First-principles data

With r2SCAN, we obtain for ScWF6 in Fm-3m a formation energy of -3.0 eV/atom.